First-principles data

Q: What does DFT (PBEsol) give for a 6-atom Cu cluster on Si(100)-(2×1), with one Cl on each dimer atom (lowest form found, unreacted with the surface) (remark: the same calculation in r2SCAN+rVV10 missed its lab check; an atom lies within the surface; a larger cell may hold a lower, longer shape; rests on an intact structure that is metastable against reacting with the surface)?
A: The ΔE of fission into supported clusters of size 3 and 3 is 0.53 eV.